First-principles data

[rev-vdW-DF2//r2SCAN+rVV10] clean (100) surface of TiN, dicarbonyl(cyclopentadienyl)(ethyl)ruthenium adsorbed on a full inhibitor layer of butanethiol (bound by BuSH → C4H9S* + ½ H2; 5.6 per nm²), less one molecule per cell,, 1.78 nm² supercell (remark: not checked against measurements; its electronic state is in doubt; the reference layer relaxed to a lower form): molecular adsorption energy (negative if bound) = -0.42 eV
[rev-vdW-DF2//r2SCAN+rVV10] amorphous SiO2 film surface with an areal OH density of 4.1/nm², Si(NCO)4 adsorbed on a full inhibitor layer of (dimethylamino)trimethylsilane (bound by SiMe3(NMe2) + H* → SiC3H9* + C2H7N; 2.8 per nm²), less one molecule per cell,, 1.45 nm² supercell (remark: not checked against measurements; one patch of a glass that a learned potential made; the slab has a lower form): molecular adsorption energy (negative if bound) = -0.74 eV
[rev-vdW-DF2//r2SCAN+rVV10] pristine W(110), MoOCl4 adsorbed on a full inhibitor layer of aniline (bound by aniline → C6H6N* + ½ H2; 2.7 per nm²), less one molecule per cell,, 1.48 nm² supercell (remark: not checked against measurements; its electronic state is in doubt): molecular adsorption energy (negative if bound) = -5.51 eV
[r2SCAN+rVV10] bare a-HfO2, methoxo(methyl)bis(methylcyclopentadienyl)hafnium adsorbed, 1.19 nm² supercell (remark: crowded by its periodic images; one patch of a glass that a learned potential made; the adsorbed molecule has a nearly broken bond): molecular adsorption energy (negative if bound) = -2.87 eV
[r2SCAN+rVV10] bare Ru(0001), tris(acetylacetonato)ruthenium adsorbed on a full inhibitor layer of (dimethylamino)trimethylsilane (bound by SiMe3(NMe2) → SiC5H14N* + ½ H2; 1.9 per nm²), 1.57 nm² cell (remark: not checked against measurements): molecular adsorption energy (negative if bound) = -0.91 eV
[r2SCAN+rVV10] pristine Cu(111), bis(ethylcyclopentadienyl)ruthenium adsorbed on a full inhibitor layer of octylphosphonic acid (bound by OctPO3H2 → PC8H18O3* + ½ H2; 5.4 per nm²), 1.48 nm² supercell (remark: not checked against measurements): molecular adsorption energy (negative if bound) = -0.49 eV